First-principles data

Formula  Symmetry  Method  Computed band gap [eV]
UNa4O5  I4/m  TASK  2.7